First-principles data

compound & space group & system & functional & result \\
\hline
F$_8$In$_2$Ra & C2/m & - & DFT-r2SCAN & electron density-of-states effective mass 0.45 m_e; conduction-band effective DOS at 300 K 7.6e+18 per cm³; ΔE to next CB 2.67 eV; m$_h$* 8.5 m_e; valence-band density-of-states effective mass 9.7 m_e; 300 K effective density of valence-band states N$_V$ 7.6e+20 per cm³ \\
MgAs2O6 & P63/mcm & - & DFT-r2SCAN & number of 4s electrons per arsenic atom in filled states 0.7; occupied As 4s band centre relative to the VBM -9.51 eV; number of 4p electrons per arsenic atom in filled states 1.2; occupied As 4p band centre relative to the VBM -5.45 eV; number of 2p electrons per oxygen atom in filled states 5.0; occupied O 2p band centre relative to the VBM -2.72 eV \\
Al$_2$InLa$_2$ & P4/mbm & - & DFT-r2SCAN & L* 82; CIELAB a* (+ red, − green) 2; CIE 1976 b* coordinate 2; C* (CIELAB color) 3 \\
Ir$_2$MgPa$_2$ & P4/mbm & Mössbauer signal from 193Ir nuclei & DFT-r2SCAN & Ir isomer shift δ (vs. Ir metal) 2.98 mm/s \\
O$_8$RbRu$_2$Sr & C2/m & - & DFT-r2SCAN & magnetization 0.16 T; spin polarization P at the Fermi energy 100 % \\
Sr3Pt3Ga2 & Pnma & - & DFT-r2SCAN & electronic density of states at the Fermi level N(E$_F$) 0.27 per eV per atom \\
K4Cu3CdF12 & Im-3m & - & r²SCAN+U & magnitude of C$_Q$(Cu) 173 MHz; position of the highest-frequency peak in the copper NQR spectrum 86.5 MHz; principal EFG component V$_{zz}$ at the Cd site 0.028 ×10²¹ V/m²; η of the EFG at Cd 0.00 \\
KSbI4 & C2/m & - & r²SCAN+rVV10 & second-order elastic constant C$_{46}$ -0.3 GPa \\
K$_3$S$_6$U$_2$Zr & C2/m & - & r²SCAN+rVV10 & volume 25.1 A^3/atom \\
Mn7CrO16 & P2/m & - & r²SCAN+U & E$_{VBM}$ − E$_{VBM}$(opposite spin) 0.68 eV; width of the fully spin-polarized energy window above the CBM 1.17 eV \\
AlCa$_{11}$Sb$_9$ & Iba2 & - & r²SCAN+rVV10 shifted to the HSE06 gap & long-wavelength refractive index 3.38; high-frequency relative permittivity 11.4; RI at 589 nm 4.65; long-wavelength refractive-index anisotropy 0.235; birefringence Δn at 589 nm 0.927; E$_{onset}$ (direct absorption, α = 1/μm) 1.66 eV \\
CdGdSn$_2$ & P4/mmm & - & DFT-r2SCAN & unscreened free-carrier plasma energy ħω_p 5.64 eV; minimum unscreened plasma energy over polarizations 5.15 eV; lowest volume plasmon energy E$_p$ 12.89 eV; −ε$_1$/ε$_2$ at 633 nm 0.55; opaque-surface solar absorptance α$_{sol}$ 28 %; VLT (10 nm film) 24 % \\